Calculated properties

| Compound | Space group | Theory | Remark | Average v_F [10⁵ m/s] |
|---|---|---|---|---|
| La3Sn | Pm-3m, No. 221 | mTASK | doubtful | 4.082 |